{"formula": "arsenic vacancy with 2 added fluorine atoms near the interface of Al₂O₃ on As-terminated GaAs(001)", "case": "0.7 Å into the GaAs from interface 1, the upper As-terminated (001) face of GaAs against Al2O3", "xc": "HISS", "remark": "one site in one model; the defect moves or rebonds away from this site; includes a wider rearrangement of the stack; not checked against measurements", "−ΔE for the capture of 2 free F atoms, with q = +1 before and after capture [eV]": 13.17, "−ΔE for the capture of 2 free F atoms, with q = 0 before and after capture [eV]": 12.04, "binding energy vs. 2 free F atoms (bound if > 0), Fermi energy at the valence-band maximum of GaAs [eV]": 13.17}